Simulation summary

r2SCAN meta-GGA predicts that tetragonal LaRuSi<sub>3</sub> (space group I4mm, No. 107) has a formation energy of -0.7 eV/atom.
MACE-MPA-0 (machine-learned potential) gives cubic TlO<sub>4</sub>Cl (space group F-43m, No. 216) a formation energy of -0.4 eV/atom. In the lab, TlO4Cl (orthorhombic, Pnma) shows a formation enthalpy of -138 kJ/mol, or -0.238 eV/atom (298 K).